Crystal, Space group, System, Functional, Share of the lattice thermal conductivity that is tunnelling between modes at 300 K by the Boltzmann equation in a learned potential [%], Share of the heat-carrying phonons' scattering that is by four-phonon collisions at 300 K by the Boltzmann equation in a learned potential [%], Free path beyond which half of the heat is carried at 300 K by the Boltzmann equation in a learned potential [nm], Lattice thermal conductivity along a at 300 K by the Boltzmann equation in a learned potential [W/(m K)], Lattice thermal conductivity along b at 300 K by the Boltzmann equation in a learned potential [W/(m K)], Lattice thermal conductivity along c at 300 K by the Boltzmann equation in a learned potential [W/(m K)]
TaCuO3, "C2/m, #12", temperature: 300, "Boltzmann equation in PET-MAD, on a structure that the potential relaxed and DFT didn't", 11.00, 11.0, 23.9, 2.53, 2.32, 3.06